First-principles data

W2FeB2 [P4/mbm] by DFT-r2SCAN -> density 14.08 g/cm³, energy above competing phases -26 meV/atom, cohesive energy 6.97 eV/atom, states at Fermi level 0.34 per eV per atom
Pr3Ge2Si2 [Immm] by DFT-r2SCAN -> density 6.26 g/cm³, energy above competing phases 5 meV/atom, states at Fermi level 0.32 per eV per atom
Y2(SeO3)2(SeO4) [C2/c] by DFT-HSE06 -> net magnetic moment 0.00 μB/atom
Sr2PbO4 [Pbam], (011) surface plane by r²SCAN+rVV10 -> surface energy 1.15 J/m2
Ag2AsSe3 [P-1] by DFT-r2SCAN -> formation energy -0.11 eV/atom
Hf2ZrC2 [R-3m], compare: mixture by RPBE against the same mixture relaxed again -> energy in RPBE above the mixture of its competing phases 42 meV per atom
BaAl2Te4 [P4/nbm] by DFT-HSE06 -> calculated band gap 2.26 eV
ThB2C [R-3m] by DFT-r2SCAN -> bulk modulus 185 GPa
LaCrGe3 [P63/mmc] by DFT-r2SCAN -> bulk modulus 78 GPa
Na3ScCl6 [P21/c] by DFT-r2SCAN -> formation energy -2.24 eV/atom
Cu2VO5 [Pnnm], (100) surface plane by DFT-r2SCAN -> surface energy 0.52 J/m2
Ca2NiTeO6 [P21/c] by r²SCAN+U -> largest atomic moment 1.71 μB, magnetisation 0.00 T, lead of parallel spins over the best other order -5 meV per magnetic atom